DFT results

The neutral Cd self-interstitial (Cd_{i}) in CdAl2Se4 in No. 227 (28-atom cell, from the pure elements) was studied in DFT (LDA) (remark: doubtful: it includes the strain energy of another functional's geometry), where its formation energy equals 1.89 eV.
Mg2CdZnO4 in No. 38 was studied in DFT-PBE, where its lattice constant a equals 3.357 Å, its lattice constant b equals 7.981 Å, its lattice constant c equals 8.315 Å, its density equals 4.330 g/cm³, its mean distance to the nearest neighbour equals 2.005 Å and its shortest distance between two atoms equals 1.968 Å.